Simulation summary

Compound & Space group & Theory & V/N [Å³/atom] \\
\hline
Cs2Se3Si & No. 12 & r2SCAN & 38 \\